Calculated properties

1. w-AlN, C atom occupying a N lattice site adjacent to a S atom occupying a N lattice site (CN–SN), charge +1, spin 1/2, about Cs symmetry, nucleus: Al with 3 N at 1.88 to 1.90 Å and 1 C at 1.94 Å, 1.94 Å from the atom with the most spin, mean of 2 alike: PBEsol on HSE06 geometries (remark: the isotropic part lacks core polarization) isotropic ²⁷Al HFCC -22.2 MHz, b(²⁷Al) = (A∥ − A_iso)/2 0.38 MHz
2. α-Al2O3, Ta atom occupying an Al lattice site (TaAl), charge +1, spin 1/2, about C1 symmetry, nucleus: Al with 6 O at 1.84 to 1.98 Å, 3.29 Å from the atom with the most spin: HSE06 (remark: the isotropic part lacks core polarization) isotropic ²⁷Al HFCC 22.3 MHz, b(²⁷Al) = (A∥ − A_iso)/2 1.33 MHz